Calculated properties

TM run on TiRu₂In (Fm3̄m, No. 225) finished: ΔE_f = -0.4 eV/atom